Computed values

Si0.75Ge0.25(001)/SiO2 heterostructure with the Si0.75Ge0.25 epitaxially strained to Si, Ge atom (bonded to 4 Si at 2.39 to 2.54 Å; 2.3 Å from the defect's centre; 0.5 Å into the Si0.75Ge0.25 from the interface) at a Ge vacancy (charge -1; spin moment 1 μB; 2.1 Å into the Si0.75Ge0.25 from the interface) in a stack by PBEsol ΔSCF on HSE06 geometries (remark: atoms' shifts narrowly missed their lab check; one small model of the interface; the alloy is an ordered stand-in; the mean of any spin-split line) → Ge 2p chemical shift relative to the same atom in the absence of the defect -0.51 eV
the reaction CHCCHCHC* → CHCCH* + CHC* on N-terminated ε-TaN(10-11) by harmonic transition-state theory on RPBE//rev-vdW-DF2 (remark: the barrier may be far too high, as the path may not begin at the reactant's lowest pose) → log10 k_fwd (s⁻¹) at 200 °C 2.8, log10 k_fwd (s⁻¹) at 300 °C 4.8, log10 k_fwd (s⁻¹) at 400 °C 6.2, log10(k_rev/s⁻¹) at 300 °C, per site at unit coverages 3.1
hydroxylated m-ZrO2(-111) at a bridging OH coverage of 4.5 nm⁻², C atom (bonded to 3 H and N; C-N 1.42 Å) of intact adsorbed Ta(NMe2)5, surface coverage 0.75 nm⁻² by PBEsol ΔSCF on r2SCAN+rVV10 geometries (remark: not checked against measurements; at best metastable, as a reacted form is lower; a bond of the surface opens) → ΔEB(C 1s) relative to C bonded to 3 H and N in the free Ta(NMe2)5 molecule -0.93 eV
supported Pd_2 cluster on bare RuAl(110), most stable structure located, not reacted with the substrate by RPBE (remark: the same calculation in r2SCAN+rVV10 missed its lab check) → per-atom dissociation energy of the supported cluster into isolated adatoms 0.00 eV, binding energy of one atom to the rest of the adsorbed cluster, relative to an isolated adatom (positive if bound) 0.01 eV, binding energy per atom relative to free atoms (positive = bound) 3.26 eV
β-Si3N4(0001) surface with 6.0 NH2 and 6.0 NH groups per nm², C atom (in a molecule with no bond to the surface; bonded to 3 C and Ru; one of 3 alike) of intact adsorbed (2,4-dimethylpentadienyl)(ethylcyclopentadienyl)ruthenium, surface coverage 0.67 nm⁻² by PBEsol ΔSCF on r2SCAN+rVV10 geometries (remark: not checked against measurements) → core-level C 1s binding-energy shift (relative to C bonded to 3 C and Ru in gaseous Ru(EtCp)(dmpd), a mean over 3 such atoms) -0.58 eV
the aqueous cleavage of the Ta-O bond of TaO(OH)2-OTaO(OH)2 (a cluster model of Ta2O5) by HF2⁻, no further explicit waters, etchant at 1 mol/L, a path on which the metal first binds the new group by r2SCAN-D4/SMD//B3LYP-D4 (remark: this method missed its lab check; in ωB97M-V/SMD it lies below a neighboring minimum, so is no barrier from that side; includes the metal's uptake of water; the metal may hold too few waters; with so few waters the separated reactants lie too high, so the etchant seems too reactive; forms with a further bridge, which can be much lower, were left out) → G(TS2) − G(separated reactants) for the Ta–F bond-forming and H-transfer step at 25 °C -54.8 kJ/mol
cleavage of SiH4* into SiH3* and H* on the (111) face of Ni/Si-terminated NiSi predosed with 0.6 iPr-dad per square nanometre, 1.54 nm² cell, iPr-dad: 1,4-diisopropyl-1,4-diazabutadiene by r2SCAN+rVV10//rev-vdW-DF2 (remark: not checked against measurements) → reaction energy relative to isolated adsorbed species, without coadsorbate interactions -1.48 eV
In-Ga-O in the amorphous phase (In:Ga at. ratio 1:2), O atom (bonded to 2 In and 1 Ga; 3.73 Å from the defect) at interstitial H (charge +1; as a hydroxyl; nearest metals Ga at 2.5 Å, In at 2.6 Å, Ga at 2.7 Å, Ga at 2.8 Å and In at 3.2 Å) by LAK on r2SCAN geometries (remark: such values missed their lab check; a learned potential made the glass) → ¹⁷O quadrupole coupling constant (C_Q) 4.73 MHz
wurtzite AlN (P63mc), Be on Al's site next to C on N's site, charge -1, spin 1/2, about C3v symmetry, nucleus: Al with 3 N at 1.89 to 1.93 Å and 1 C at 1.90 Å, 1.9 Å from the atom with the most spin, mean of 3 alike by PBEsol on HSE06 geometries → ²⁷Al CQ -8.66 MHz, local spin population from Voronoi analysis 0.013 electrons
prereaction complex for the ligand exchange SiHCl(CH3)2(g) + BH3(g) → SiH2ClCH3(g) + BH2CH3(g), S = 0 by PW6B95-D3(BJ)//ωB97X-D3(BJ) (remark: not checked against measurements) → ΔH_298 with respect to the isolated reactants -70.7 kJ/mol
the reactant complex of the gas-phase protolysis Sc(OH)2Br + H2O → Sc(OH)3 + HBr, singlet by ωB97X-D3(BJ) → Sc–Br distance (bond broken in the reaction) 2.52 Å, Mayer bond order of the reaction's scissile Sc–Br bond 0.82, H–O distance (bond broken in the reaction) 0.97 Å, Mayer bond order of the reaction's scissile H–O bond 0.94, distance between the Sc and O atoms that become bonded in the reaction 2.23 Å, bond order (Mayer) of the Sc–O bond formed on going from reactants to products 0.35
F-terminated amorphous Al2O3 (7.2 F nm⁻²), intact adsorbed hexafluoroacetylacetone (enol), surface coverage 0.90 nm⁻² by r2SCAN on r2SCAN+rVV10 geometries (remark: one small patch, and a learned potential made the glass; the surface is metastable, as it has a lower form) → vacuum-level shift upon adsorption (vs. the adsorbate-free surface) -0.70 eV
pristine (110) surface of rutile GeO2, ordered monolayer of the carboxylic acid C19H38O2 (R-COOH → RCOO* + H*, R = octadecyl, H* on a surface anion), molecules packed at 4.2 per nm², 3 to a cell by rev-vdW-DF2 (remark: this kind of calculation missed its lab check; sensitive to the slab's thickness) → d_SAM (top uncoated-surface atom to top adsorbate atom, excl. H) 18.2 Å
H-passivated Ge(110), reaction Si2Cl6(g) + H* → SiCl3* + SiHCl3(g) (exchange with a surface group; the two bonds swap partners) at a surface Ge atom, surface supercell of 1.36 nm² by r2SCAN+rVV10 → d(Si–Ge) at the TS (bond formed) 3.26 Å, d(Si–H) at the TS (bond formed) 1.48 Å, TS bond length of the Si–Si bond that is cleaved 2.58 Å, TS bond length of the Ge–H bond that is cleaved 2.65 Å, lower limit of the transition-state imaginary frequency 105 cm-1
O vacancy near the interface of SiO2-on-Si(001) (structure model 3), 5.7 Å into the amorphous SiO2 from interface 1, total charge 0, reaction: Si-Si + a free H atom → Si• + H-Si, or a bridge of H by RPBE (remark: one path at one site in one model; the start is hardly a minimum; not checked against measurements) → EIS relative to neutral site + free H atom 0.12 eV
In-Zn-O in the amorphous phase (In:Zn at. ratio 1:2), In atom (bonded to 4 O; to 5 O without the defect; 3.53 Å from the defect) at interstitial H (charge +1; as a hydroxyl; nearest metals Zn at 2.3 Å, In at 2.5 Å, In at 2.6 Å, In at 2.8 Å and In at 2.9 Å) by LAK on r2SCAN geometries (remark: such values missed their lab check, which had only other elements; a learned potential made the glass) → C_Q(¹¹⁵In) -153 MHz
amorphous Ga-Zn oxide (Ga:Zn = 2:1), Ga atom (bonded to 4 O; 3.28 Å from the defect) at interstitial H (charge -1; as H on metal; nearest metals Ga at 1.5 Å, Ga at 3.3 Å, Zn at 3.3 Å, Ga at 3.3 Å and Ga at 3.4 Å) by LAK on r2SCAN geometries (remark: such values missed their lab check; a learned potential made the glass; usually not the lowest form at this charge; includes a lasting rearrangement of the glass) → ⁷¹Ga quadrupolar coupling constant C_Q 10.0 MHz
bixbyite In2O3 (Ia-3), Ti on In's site next to Zn on In's site, charge +1, spin 1/2, on the In site with 6 O at a mean 2.19 Å and the In site with 6 O at a mean 2.19 Å, about C1 symmetry, nucleus: In with 6 O at 2.12 to 2.26 Å, 2.26 Å from the atom with the most spin by r2SCAN on HSE06 geometries (remark: a lower, rearranged state exists) → ¹¹⁵In nuclear quadrupole coupling constant 156 MHz, local spin population from Voronoi analysis -0.005 electrons
clean GaAs(111)A-2×2, reaction H2O(g) → OH* + H* (dissociative adsorption; OH goes to the Ga atom and H to the As atom) at two bonded surface atoms (bare Ga and bare As), 1.66 nm² cell by RPBE//r2SCAN+rVV10 (remark: not checked against measurements) → adsorption energy prior to reaction, negative for binding -0.09 eV, E_rxn (product vs. separated reactants) 0.27 eV
In-Zn-O in the amorphous phase (In:Zn at. ratio 1:5), O atom (bonded to 4 Zn; 2.72 Å from the defect) at an O vacancy holding two H (charge 0; as two H on metals; the missing O was bonded to 4 Zn; nearest metals Zn at 1.7 Å, Zn at 2.0 Å, Zn at 2.1 Å, Zn at 2.6 Å and In at 3.1 Å) by LAK on r2SCAN geometries (remark: such values missed their lab check; a learned potential made the glass) → ¹⁷O quadrupole coupling constant (C_Q) -2.03 MHz
monoclinic Ga2O3, Fe_Ga–C_O complex, charge +3, spin 2, on the Ga site with 6 O at a mean 2.00 Å and the O site with 3 Ga at a mean 1.87 Å, about Cs symmetry, nucleus: Ga with 3 O at 1.82 to 1.91 Å, 2.64 Å from the atom with the most spin, mean of 2 alike by DD-PBE0 on HSE06 geometries → ⁶⁹Ga quadrupolar coupling constant CQ -24.1 MHz, local spin population from Voronoi analysis 0.008 electrons
BAs (F-43m), [11-2] shear on (111) at fixed hydrostatic p = 8 GPa, other σij relaxed, σ and ε taken with respect to the unsheared state at p by r²SCAN → volumetric strain at a shear strain of 21% -0.4 %, volumetric strain at a shear strain of 24.5% -0.7 %, volumetric strain at a shear strain of 28% -1.1 %, volumetric strain at a shear strain of 31.5% -1.4 %, volumetric strain at a shear strain of 35% -1.9 %, volumetric strain at a shear strain of 38.5% -2.2 %
amorphous In-Zn oxide (In:Zn = 1:1), In atom (bonded to 5 O and 1 H; to 5 O without the defect; 1.85 Å from the defect) at interstitial H (charge -1; as H on metal; nearest metals In at 1.8 Å, In at 1.9 Å, Zn at 2.9 Å, Zn at 3.0 Å and Zn at 3.2 Å) by HSE06 on r2SCAN geometries (remark: such values missed their lab check, which had only other elements; a learned potential made the glass; usually not the lowest form at this charge) → C_Q(¹¹⁵In) 211 MHz
polar orthorhombic (Pca21) HfO2 with Sc on 6.25% of the cation sites and H on 3.12% of the anion sites, stress-free, one quasi-random Hf30Sc2O62H2 cell by PBEsol (remark: not checked against measurements) → a lattice parameter 5.218 Å, b-axis length 5.015 Å, lattice constant c 5.045 Å